DFT results

Task: estimate the PET-OMAD-S (machine-learned potential) result for Ba$_2$Cu$_2$SSe$_2$ in #12.
Answer: enthalpy of formation -1.21 eV/atom

Task: estimate the r2SCAN+D3(BJ) result for CsMgAgSe$_2$ in #67.
Answer: enthalpy of formation -1.13 eV/atom